Calculated properties

monoclinic gallia, N_O-N_O complex, charge +1, spin 1/2, on the O site with 3 Ga at a mean 1.87 Å and the O site with 3 Ga at a mean 1.87 Å, about C2h symmetry, nucleus: O with 4 Ga at 1.87 to 2.08 Å, 2.7 Å from the atom with the most spin, mean of 4 alike by PBEsol on HSE06 geometries (remark: this charge is never the stable one) => ¹⁷O Fermi contact term 1.28 MHz, anisotropic part b of the ¹⁷O hyperfine interaction (A∥ = a_iso + 2b) -4.31 MHz, ¹⁷O quadrupolar coupling constant CQ -2.30 MHz, Voronoi atomic spin population ρ 0.024 electrons
non-crystalline In–Ga–Zn oxide with [In]:[Ga]:[Zn] = 2:1:2, In atom (bonded to 5 O; to 6 O without the defect; 2.61 Å from the defect) at an O vacancy (charge +2; the missing O was bonded to 2 In, 1 Ga and 1 Zn; nearest metals Zn at 1.9 Å, Ga at 2.0 Å, In at 2.4 Å, In at 2.6 Å and Ga at 3.3 Å) by DFT (r2SCAN) (remark: such values missed their lab check, which had only other elements; a learned potential made the glass) => C_Q(¹¹⁵In) -259 MHz, electric field gradient asymmetry parameter 0.65
gas-phase dissociative attachment (e + HfCl(OH)2 → OH + HfCl(OH)⁻) by CCSD(T)//ωB97X-D3(BJ) (remark: not checked against measurements) => thermodynamic threshold (T = 0 K) 4.73 eV
the gas-phase ion-pair formation e⁻ + InBr3(NHMe2) → InBr2(NHMe2)⁺ + Br⁻ + e⁻ by r²SCAN-D4//ωB97X-D3(BJ) (remark: not checked against measurements) => thermodynamic threshold (T = 0 K) 6.84 eV
the gas-phase ion-pair formation e⁻ + SiH2(OEt) → SiH2⁻ + OEt⁺ (rearranged) + e⁻ by CCSD(T)//ωB97X-D3(BJ) (remark: not checked against measurements) => thermodynamic threshold (T = 0 K) 8.97 eV
sp²-bonded amorphous BN, reaction B-N + HF → B-F + H-N of one molecule with one B-N bond, one bond chosen as representative, 1.46 Å long, coordination 3 N at the attacked B and 3 B at the leaving N, angles to the bond at that N 121° and 129° by r²SCAN on r²SCAN+rVV10 geometries (remark: barely checked against measurements; the glass is a bond-switching model; probably about 0.2 eV too low, to judge by coupled cluster on molecules) => saddle-point energy (isolated molecule + pristine glass taken as zero) 0.78 eV, energy barrier relative to the most stable pre-reaction complex at the bond 1.17 eV
HfO2:(Lu,Ta) in the polar Pca2₁ phase, on 12.5% and 12.5% of cation sites respectively, unstressed, one Hf24Lu4Ta4O64 special quasi-random structure, single-domain, long axis labelled 1, positive 3 along the polarization relative to the fluorite parent phase by hybrid DFT (HSE06) (remark: not checked against measurements) => d33 -1.7 pm/V, d31 -5.4 pm/V, d32 -1.4 pm/V, d15 -4.3 pm/V, d24 6.1 pm/V, piezoelectric strain coefficient d33,f of a laterally clamped film, along c -3.45 pm/V
clean (0001) surface of cobalt, surface Co atom (bonded to 9 Co, and to O and Mo of the adsorbate; 0.1 Å below the adsorbate-free surface's top heavy atom) beside the adsorbed product of the step MoO2Cl* → MoO2* + Cl* (earlier: MoO2Cl2 dissociates at its bond to Cl), adsorption density 1.19 nm⁻² by RPBE ΔSCF on r²SCAN+rVV10 geometries (remark: its lab check passed, but had no case like this; its calibration, in a metal, may not carry over; the product may have lower forms; about the mean of a spin-split line) => Co 2p3/2 BE (vs. EF, one-point calibration to experiment) 778.21 eV
elementary step CHCNC* → CHC* + CN* on IrAl(110) with mixed Al/Ir termination by optB88-vdW//rev-vdW-DF2 (remark: not checked against measurements) => energy change of the surface reaction, each species adsorbed on its own -0.42 eV
amorphous InGaZnO4 (cooled at 270 K/ps), O atom (bonded to 2 In and 1 Zn; 2.71 Å from the defect) at interstitial H (charge -1; as a hydroxyl; nearest metals Zn at 2.5 Å, In at 2.7 Å, Ga at 2.9 Å, In at 3.0 Å and In at 3.0 Å) by HSE06 on r²SCAN geometries (remark: such values missed their lab check; a learned potential made the glass; it may ionize in a larger cell; metals trap two of the electrons, and in HSE06 such forms are almost never as stable as charge +1) => ¹⁷O C_Q 5.46 MHz
Cl at the Σ3(110) twist GB in bcc Mo, substituted for Mo, areal solute concentration 2.37 atoms/nm² by LAK + Landauer transport (remark: the same calculation in r2SCAN missed its lab check on pure metals' clean boundaries; the solute changed the boundary's structure; may not be converged) => change in specific resistance relative to the clean grain boundary 0.4 fΩ m², RA 1.19 fΩ m², electron reflection coefficient R (mean) 57.0 %, Landauer G/A 0.4783 ×10¹⁵ S/m²
tetragonal Hf0.5Zr0.5O2 in P42/nmc with Gd at 6.25% and Ce at 3.12% of the cation sites and O vacancies at 1.56% of the O sites for charge neutrality, zero external stress, random alloy modelled by one Zr15Hf14Gd2CeO63 SQS by r²SCAN+rVV10 (remark: this method missed its lab check) => energy above the polar orthorhombic phase (Pca2_1) 13.2 meV per formula unit
amorphous Al2O3 surface with an OH density of 7.2 nm⁻², reaction [C2H2N3]* + Mo(CO)6 → [C2H2N3]Mo(CO)5* + CO at a full inhibitor layer of 1,2,4-triazole (bound by triazole + OH* → C2H2N3* + H2O; 2.7 per nm²), less one molecule per cell,, 1.11 nm² surface unit cell, gas-phase pressure of 10 Pa by transition-state theory on rev-vdW-DF2//r²SCAN+rVV10 (remark: not checked against measurements; an unconfirmed saddle; one patch of a glass that a learned potential made; the slab has a lower form; with estimated vibrations) => log10 of the first-order rate constant for reaction of the adsorbed species, in s⁻¹, at 250 °C 0.2
MgO (Fm-3m), Pb on Mg's site, neutral, 1e20 defects/cm³ by PBEsol (partly with r²SCAN force constants) + T-matrix and Boltzmann transport (remark: the same calculation in r2SCAN missed its lab check) => mean inverse phonon lifetime at 2 THz from the defect mass difference alone 17 ns⁻¹, mean inverse phonon lifetime at 3 THz from the defect mass difference alone 710 ns⁻¹, mean inverse phonon lifetime at 4 THz from the defect mass difference alone 130 ns⁻¹, mean inverse phonon lifetime at 6 THz from the defect mass difference alone 42 ns⁻¹, mean inverse phonon lifetime at 8 THz from the defect mass difference alone 25 ns⁻¹, mean inverse phonon lifetime at 12 THz from the defect mass difference alone 20 ns⁻¹
diamond cubic silicon (Fd-3m), N_i-As_Si complex, charge 0, Cs symmetry, local vibrational mode: the 2nd highest of 3 by RPBE at r²SCAN's lattice => harmonic mode frequency ω (64-site supercell, Brillouin zone sampled at one point) 651 cm-1
hexagonal gallium(III) nitride, Si_N center, charge 0, spin 1/2, about C1 symmetry, nucleus: Si with 4 Ga at 2.22 to 2.31 Å, part of the defect and with the most spin by r²SCAN on HSE06 geometries => Voronoi atomic spin population ρ 0.389 electrons